Calculated properties

According to DFT (r2SCAN), ZrCr3Ge2 (No. 194) has an absorption of a small sphere in water (400 to 700 nm) of 12 μm²/μm³ and an absorption of a small sphere in water (700 to 1350 nm) of 3.6 μm²/μm³.
At the DFT (r2SCAN) level, Zr4AgIn5 (No. 123) shows an absorption of a small sphere in water (400 to 700 nm) of 12 μm²/μm³ and an absorption of a small sphere in water (700 to 1350 nm) of 5.7 μm²/μm³.
According to DFT (r2SCAN), ScCu4Al (No. 216) has an absorption of a small sphere in water (400 to 700 nm) of 15 μm²/μm³ and an absorption of a small sphere in water (700 to 1350 nm) of 1.7 μm²/μm³.
According to DFT (r2SCAN), PdPtIn2 (No. 225) has an absorption of a small sphere in water (400 to 700 nm) of 27 μm²/μm³ and an absorption of a small sphere in water (700 to 1350 nm) of 3.5 μm²/μm³.